Calculated properties

With r²SCAN+U, we obtain for Sr₃MnTiO₇ (I4mm, tetragonal) a u_rms of O along c at 298 K of 0.081 angstrom and a √⟨u_⊥c²⟩ of O at 298 K of 0.083 angstrom.
With r2SCAN meta-GGA, we obtain for K₂HgCl₄·H₂O (Pbam, orthorhombic) a K rms displacement from equilibrium along a, ⟨u_a²⟩^(1/2), at 298 K of 0.165 angstrom, an rms displacement of K along the b axis at 298 K of 0.161 angstrom, a u_rms of K along c at 298 K of 0.180 angstrom, a Hg rms displacement from equilibrium along a, ⟨u_a²⟩^(1/2), at 298 K of 0.195 angstrom, an rms displacement of Hg along the b axis at 298 K of 0.146 angstrom and a u_rms of Hg along c at 298 K of 0.218 angstrom.